Calculations on the fluorine–germanium neutral-atom pair in isolation (lowest electronic state found, spin-unrestricted) with scalar-relativistic ωB97M-V (remark: unlike r2SCAN's) yield a Nα − Nβ at R = 0.15 Å of 1.